{"compound": "bare bixbyite In2O3(111)", "system": "surface In atom (bonded to 6 O; 1.1 Å below the surface's top heavy atom; one of 3 alike)", "method": "HSE06 ΔSCF on r2SCAN+rVV10 geometries", "core-level In 3d5/2 binding-energy shift (relative to the substrate's own line) [eV]": -0.20}
{"compound": "clean amorphous InGaZnO4 surface", "system": "surface In atom (bonded to 4 O, and to N of the adsorbate; 1.1 Å below the adsorbate-free surface's top heavy atom) beside intact adsorbed Sn(NMe2)4, adsorbed at a surface density of 0.86 × 10¹⁴ per cm²", "method": "HSE06 ΔSCF on r2SCAN+rVV10 geometries", "remark": "its lab check passed, but had no case like this; one small patch, and a learned potential made the glass", "core-level In 3d5/2 binding-energy shift (relative to the substrate's own line) [eV]": -0.24}
{"compound": "clean (110) surface of InP", "system": "surface In atom (bonded to 3 P, and to Cl of the adsorbate; 0.3 Å below the adsorbate-free surface's top heavy atom) beside the adsorbed product of the step HfCl4 → HfCl3* + Cl*, adsorbed at a surface density of 0.68 × 10¹⁴ per cm²", "method": "PBEsol ΔSCF on r2SCAN+rVV10 geometries", "remark": "its lab check passed, but had no case like this; the product may have lower forms", "core-level In 3d5/2 binding-energy shift (relative to the substrate's own line) [eV]": 0.06}